DFT results

BCl3 adsorbed on Ru(0001) by rev-vdW-DF2 -> closest Cl(ads)–Ru(surf) contact 2.45 Å, closest B(ads)–Ru(surf) contact 2.35 Å, length of the Cl–B bond in the adsorbed state 1.91 Å